Computed values

The (100) face of tetragonal Ti2Ni2Al [P4/mbm, no. 127] (film 10.1 angstroms in thickness) was studied in HSEsol, where its electron work function equals 3.90 eV.
Within r2SCAN+SOC, a neutral Ga vacancy (site 1 of 3) in triclinic Y4PtGa3 [P1, no. 1] (relative to the pure elements, supercell of 32 atoms) (remark: doubtful: it includes the strain energy of another functional's geometry) is found to have an E_f of 2.33 eV.
YFeCrSi2 [I-4m2] was studied in WC (remark: doubtful: it includes the strain energy of another functional's geometry), where its ΔHf equals -0.59 eV per atom.
Within HSE, a Hf atom occupying a Sc lattice site in hexagonal Mg3Sc3Rh2 [P-62m, no. 189] (substituted fraction x = 1/9) is found to have a substitutional energy of 0.27 eV.
Within r²SCAN, a Pt atom occupying a Ni lattice site in L21 Rh2NiSn (substituted fraction x = 1/8) (remark: doubtful: the cells may be in different spin or electronic states, so their differences needn't come from the stated change) is found to have a N(E) within ~0.4 eV of EF of 0.763 states/eV per atom, a spin polarization around the Fermi energy of -56.87 % and a net spin magnetic moment per cell of 10.05 μB.
Within GGA-PBEsol, the (110) face of tetragonal NbPd2 [I4/mmm, no. 139] (film 9.4 angstroms in thickness) is found to have an electron work function of 4.81 eV.
Within GGA-PBEsol, HfTiV2O8 [Cmmm] is found to have a polycrystalline longitudinal elastic wave velocity vl of 7.886 km/s, a vt (polycrystal) of 4.194 km/s and a θD from the mean sound velocity of 636.5 K.
Within GGA-PBEsol, a neutral vanadium vacancy in tetragonal Nb3VRu4 [P4/mmm, no. 123] (relative to the pure elements, supercell of 32 atoms) is found to have an E_f of 2.24 eV.
Within mTASK, neutral He at an interstitial site in tetragonal K2AgCuF6 [I4/mmm, no. 139] (30-site supercell) is found to have a N(E) within ~0.4 eV of EF of 0.307 states/eV per atom.
A Cl atom occupying a F lattice site in cubic perovskite KCuF3 (doped with 8.33% chlorine) was studied in PBEsol+DMFT, where its maximum long-time d-shell magnetic moment in the paramagnetic phase equals 0.961 μB and its largest instantaneous d-shell magnetic moment equals 0.983 μB.
tetragonal Sc8Ta [I4/mmm, no. 139] was studied in GGA-PBEsol, where its ΔHf equals 0.09 eV per atom.
Within HISS+SOC, the (11-20) face of rhombohedral BaAgZn2 [R-3m, no. 166] (film 6.7 angstroms in thickness) is found to have a calculated energy band gap of 0.00 eV.
The (11-20) face of rhombohedral Au2In2SnBi [R3m, no. 160] (film 6.9 angstroms in thickness) was studied in GGA-PBEsol, where its surface energy equals 0.61 J/m2.
A P atom occupying a S lattice site in tetragonal UOS [P4/nmm, no. 129] (substituted fraction x = 1/8) was studied in GGA-PBEsol (remark: doubtful), where its N(E) within ~0.4 eV of EF equals 1.757 states/eV per atom and its spin polarization around the Fermi energy equals 87.47 %.
A W atom occupying a vanadium lattice site (site 1 of 4) in triclinic V2O3F3 [P1, no. 1] (substituted fraction x = 1/12) was studied in r2SCAN+rVV10, where its net spin magnetic moment per cell equals 7 μB and its maximum spin magnetic moment on a single atom equals 0.781 μB.
Within SOGGA, TaMo4CN4 [P3m1] is found to have a N(E) within ~0.4 eV of EF of 0.406 states/eV per atom.
Within optB88-vdW, the (110) face of orthorhombic Fe5CoPt4 [Pmmm, no. 47] (film 8.6 angstroms in thickness) is found to have an electron work function of 4.97 eV.
tetragonal AgCuIn2Se4 [I-42m, no. 121] was studied in HLE16, where its hole eff. mass (directional harmonic avg.) equals 0.362 m_e.
The (110) face of tetragonal La5CS4 [I4/m, no. 87] (film 6.4 angstroms in thickness) was studied in r2SCAN+SOC, where its N(E) within ~0.2 eV of EF equals 0.514 states/eV per atom.
Within HSE, a neutral N vacancy in orthorhombic Ga3NAs2 [Pmm2, no. 25] (24-site supercell) (remark: doubtful) is found to have a net spin magnetic moment per cell of 0.000 μB and a maximum spin magnetic moment on a single atom of 0.000 μB.
Within HSE, hexagonal La3MnGaSe7 [P63, no. 173] (remark: not the ground state) is found to have a calculated largest eigenvalue gap in the neighborhood of the Fermi level of 2.373 eV, a calculated HOMO-LUMO gap of 2.373 eV and a maximum spin magnetic moment on a single atom of 4.519 μB.
A neutral O vacancy (6-fold site) in Ca2MnO4 [Cmce] (28-atom cell) was studied in PBEsol+U (remark: not the ground state), where its net spin magnetic moment per cell equals 14 μB and its maximum spin magnetic moment on a single atom equals 3.589 μB.
Within optPBE-vdW, monoclinic Au2HgSiSTeSe2 [Cm, no. 8] (remark: doubtful: it relaxed to a cell whose proportions differ from the given one's by over 8%) is found to have a mean atomic volume of 27.3 A^3/atom.
Within LDA, a (001)-oriented film of Pt2Cu (≈11 Å thick, Pt → Ni substitution at the outermost Pt sites) is found to have a N(E) within ~0.2 eV of EF of 1.844 states/eV per atom, a spin polarization around the Fermi energy of -62.44 % and a maximum spin magnetic moment on a single atom of 0.642 μB.
The (100) face of monoclinic Pb7Se6Te [C2/m, no. 12] (film 13.6 angstroms in thickness) was studied in HSE, where its valence band maximum below the vacuum level equals 4.76 eV.
Within r²SCAN, the (100) surface of Rb3NiO2 [P42/mnm] (12.5 Å film) is found to have an electron work function of 2.12 eV.
A neutral S vacancy (site 8 of 8) in MgCd4Zn3S8 [Cm] (32-atom cell, from the pure elements) was studied in PET-OMat-S+D3(BJ) (machine-learned potential), where its E_f equals 2.97 eV.
The (100) face of orthorhombic BaInP [Pnma, no. 62] (film 11.4 angstroms in thickness) was studied in GGA-PBEsol, where its N(E) within ~0.2 eV of EF equals 0.465 states/eV per atom.
Within PET-OMat-S (machine-learned potential), a neutral P-on-Sb antisite in Ba2Sc2Sb2P [I4/mmm] (35-atom cell, from the pure elements) is found to have an E_f of 0.29 eV.
Within DD-r2SCANH, a Sr atom occupying a K lattice site in triclinic K2B2S7 [P-1, no. 2] (substituted fraction x = 1/8) is found to have a calculated largest eigenvalue gap in the neighborhood of the Fermi level of 2.743 eV, a calculated HOMO-LUMO gap of 2.743 eV, a net spin magnetic moment per cell of 1 μB and a maximum spin magnetic moment on a single atom of 0.263 μB.
Ba2TaS2Se2 [I4/mmm] was studied in GGA-PBEsol (remark: without LO-TO splitting), where its maximum zone-center phonon frequency (no LO-TO splitting) equals 389 cm⁻¹.
The (001) surface of NaO4I [C2/c] (11.7 Å film) was studied in HSE, where its calculated min. direct gap equals 4.037 eV.